When Y$_3$Co$_2$Te$_2$ (P-3m1, no. 164) is calculated with r2SCAN+rVV10, the density is 6.28 g/cm³, the energy above competing phases is 15 meV/atom, the cohesive energy is 4.97 eV/atom and the states at Fermi level is 0.52 per eV per atom.